monoclinic Au2SbSe3 in C2/m, no. 12, no spin / r²SCAN+rVV10 / energy of formation: -0.09 eV per atom
orthorhombic Zn3WO6 in Pna2_1, no. 33 / r2SCAN / energy of formation: -1.87 eV per atom
orthorhombic V2CoH6 in Immm, no. 71 / r2SCAN / energy of formation: -0.14 eV per atom
monoclinic Hf5ZrNb2Mn11 in Pm, no. 6 / r2SCAN / energy of formation: -0.13 eV per atom
rhombohedral LaTiAs2 in R-3m, no. 166 / r²SCAN+rVV10 / energy of formation: -1.34 eV per atom
monoclinic NiCoSnO5 in Cc, no. 9 / r²SCAN+U+rVV10 / energy of formation: -1.34 eV per atom
trigonal Ti2TaS5 in P3m1, no. 156 / r²SCAN+rVV10 / energy of formation: -1.51 eV per atom
triclinic InSbSiSe5 in P-1, no. 2 / r²SCAN+rVV10 / energy of formation: -0.46 eV per atom
monoclinic TiW2O7 in P2_1/c, no. 14 / r²SCAN+U+rVV10 / energy of formation: -2.46 eV per atom
trigonal Ca2Nb3W3O18 in P-3m1, no. 164 / r2SCAN / energy of formation: -2.61 eV per atom
trigonal Rb3YNb2O8 in P-3m1, no. 164 / r2SCAN / energy of formation: -2.84 eV per atom
triclinic CuTaWO7 in P-1, no. 2 / r²SCAN+rVV10 / energy of formation: -2.14 eV per atom